Calculated properties

According to r2SCAN+rVV10 with HSE06 band edges, interstitial H in Mg2Cd3Se5 (I-4m2) (in the growth that favours it most) has a formation energy (EF = Eg/2) of 1.60 eV.
At the r2SCAN with HSE06 band edges level, the point defect Si_B in BaSb2B2O7 (R32, rhombohedral) (in the growth limit that most favours this defect) shows a formation energy (EF = Eg/2) of 0.20 eV.